Computed values

formula	system	functional	remark	anisotropic ¹⁹³Ir hyperfine constant b (A∥ = a + 2b) [MHz]
bixbyite diindium trioxide	Ir on the In site (Ir_{In}), charge +3, spin 3/2, on the In site with 6 O at a mean 2.18 Å, about S6 symmetry, nucleus: Ir with 6 O at 1.93 Å, part of the defect and with the most spin	DD-PBE0 on HSE06 geometries	transition-metal guests' couplings missed their lab check; the orbital term is left out, and may be large; the isotropic part lacks core polarization	0.27